Calculated properties

reaction MoO2(acac)2(g) + 12/7 Al(CH3)3(g) → Mo(s) + 12/7 Al(acac)(CH3)2(g) + 2/7 Hacac(g) + 3/7 CHCCCH(g) + 2 H2O(g), Hacac: acetylacetone (enol), acac: acetylacetonate; ωB97M(2) with measured sublimation enthalpies (remark: the same calculation in ωB97M-V missed its lab check); reaction enthalpy at 298 K -1.13 eV
reaction Ru(C2H5)Cp(CO)2(g) + CH3OH(g) → Ru(s) + 7/2 C2H4(g) + 3 CO(g); ωB97M-V with measured sublimation enthalpies (remark: this method missed its lab check); reaction enthalpy at 298 K 2.42 eV